First-principles data

HfZrN2 (P-6m2, #187) by MACE-MPA-0 (machine-learned potential) -> volume 12 Å³ per atom
VMo (Pmmn) by HSE (remark: doubtful: it includes the strain energy of another functional's geometry) -> ΔH_f -0.1 eV/atom
BaPtAl6 (P4/mmm, #123) by r²SCAN -> unit-cell parameter a 4.403 Å, unit-cell edge length c 8.517 Å
MgCdZn6O8 (P3m1, #156), neutral Cd on the Zn site (CdZn) (site 2 of 2), simulation box of 32 atoms by r²SCAN -> mean radial shift ⟨Δr⟩ of the defect's first neighbours (negative if inward) 0.169 Å, maximum host-atom displacement Δr_max 0.210 Å
Y4Pt4GaSn (P4/m, #83) by r²SCAN -> crystallographic density D_x 10.20 g/cc, avg. NN distance r_NN 2.844 Å, unit-cell parameter a 7.611 Å, unit-cell edge length c 3.723 Å, Sn–neighbour distance averaged over the 14 closest atoms 3.351 Å, Ga–neighbour distance averaged over the 14 closest atoms 3.276 Å
double perovskite Ba2CoReO6, Cd dopant on a Co site (CdCo), sublattice concentration 1/4 by r²SCAN (remark: not the ground state) -> energy of substitution 0.4 eV
B8 aluminum phosphide by v2-sregTM -> D(E) averaged from about 0.4 eV below to about 0.4 eV above E_F 0.163 states/eV per atom
Mg2ZrO4 (I4_1/amd, #141), Se dopant on an O site (SeO), sublattice concentration 1/16 by r2SCAN0 -> calculated width of the largest electronic gap close to E_F 5.054 eV, calculated E_LUMO − E_HOMO 5.054 eV
La3Y2Bi4Sb (Imm2, #44) by r²SCAN -> crystallographic density D_x 7.482 g/cc, avg. NN distance r_NN 3.227 Å, unit-cell parameter a 4.602 Å, b lattice parameter 6.518 Å, unit-cell edge length c 22.97 Å, La–neighbour distance averaged over the 6 closest atoms 3.275 Å
NbW2SnS8 (P3m1) by r²SCAN -> D(E) averaged from about 0.4 eV below to about 0.4 eV above E_F 0.226 states/eV per atom
CrPtNi3 (C2/m), (100) surface, 6.3 Å film by r2SCAN+rVV10 -> work function Φ 4.5 eV
Ti5Sb3, (101)-oriented film, approx. thickness 7 Å, Hf instead of the outermost Ti by LDA -> D(E) averaged from about 0.2 eV below to about 0.2 eV above E_F 1.076 states/eV per atom
Ti3Si5C8 (Pm, #6), neutral vacancy on the C sublattice (VC) (site 6 of 8), simulation box of 32 atoms by HISS (remark: doubtful) -> calculated width of the largest electronic gap close to E_F 0.431 eV, total magnetization of the cell 2 Bohr magnetons
NiCuZnAl (P4mm), (110) surface, 4.1 Å film by HSE (remark: doubtful: it includes the strain energy of another functional's geometry) -> surface energy γ 1.4 J m-2
Fe13Si2 (P-1), Sn substituting for Si, 1 in 4 by r²SCAN -> D(E) averaged from about 0.4 eV below to about 0.4 eV above E_F 0.563 states/eV per atom, electron spin polarization in an energy window around E_F -34.67 %, total magnetization of the cell 65.83 Bohr magnetons, maximum local spin moment 2.774 Bohr magnetons
Ti3AgS6 (P-31c, #163), neutral native Ti interstitial (Ti_i), simulation box of 40 atoms by r2SCAN+SOC -> D(E) averaged from about 0.4 eV below to about 0.4 eV above E_F 0.566 states/eV per atom
BeInAlSe4 (I-4, #82), neutral Al on the Be site (AlBe), 56-atom simulation cell, with respect to the elemental phases by r²SCAN (remark: doubtful) -> formation energy E_f 0.7 eV
CdZnS2 (Cm, #8), (010) surface plane, slab thickness = 9.8 Å by Stillinger-Weber (force field) -> surface energy γ 1.0 J m-2
InSn2Te4 (I-42d, #122), (110) surface plane, slab thickness = 11.1 Å by WC (remark: doubtful: it includes the strain energy of another functional's geometry) -> surface energy γ 0.3 J m-2
HfW2TiO8 (Immm, #71), (001) surface plane, slab thickness = 3.4 Å by GGA-PBEsol -> work function Φ 4.7 eV
Ga3AlSb4 (C2221), Sn substituting for Sb (next to 4 Ga), 1 in 16 by r²SCAN (remark: doubtful) -> energy of substitution 0.8 eV
TiPd2 (I4/mmm, #139) by HSE -> D(E) averaged from about 0.4 eV below to about 0.4 eV above E_F 0.438 states/eV per atom
PtSeS (P2/m, #10) by HSE06+D3 -> S–neighbour distance averaged over the 3 closest atoms 2.375 Å, Se–neighbour distance averaged over the 3 closest atoms 2.490 Å
TiMnCoSn (F-43m), neutral Mn-on-Co antisite, 32-atom cell, from the pure elements by r2SCAN+rVV10 (remark: doubtful: the cells may be in different spin or electronic states, so their differences needn't come from the stated change) -> formation energy E_f 0.6 eV
SrZrPdTe3 (P21/m), (010) surface, 6.2 Å film by r²SCAN -> calculated band gap E_g 0.0 eV
Pt7Cu2 (P-31m, #162), Ni dopant on a Cu site (NiCu), sublattice concentration 1/6 by r2SCAN+rVV10 (remark: doubtful: it includes the strain energy of another functional's geometry) -> energy of substitution 0.1 eV
BaHOCl (Pnma, #62) by r²SCAN -> calculated direct gap E_g,dir 5.706 eV
Ga2SeTe2 (Cc), (010) surface, 7.0 Å film by HISS -> IP 5.3 eV
HfTi3Ru2 (Amm2) by GGA-PBEsol -> calculated band gap E_g 0.0 eV
L10 TaIr, (110) surface plane, slab thickness = 6.0 Å by LDA -> surface energy γ 3.7 J m-2
LaScSn6 (P4/mmm, #123), neutral vacancy on the La sublattice (VLa), 32-atom simulation cell, with respect to the elemental phases by SG4 (remark: doubtful: it includes the strain energy of another functional's geometry) -> formation energy E_f 2.9 eV
Mn3FeNi12 (Cmmm), neutral Ni vacancy (site 3 of 5), 32-atom cell by BEEF-vdW -> D(E) averaged from about 0.4 eV below to about 0.4 eV above E_F 0.943 states/eV per atom, electron spin polarization in an energy window around E_F -15.12 %, total magnetization of the cell 39.17 Bohr magnetons, maximum local spin moment 3.444 Bohr magnetons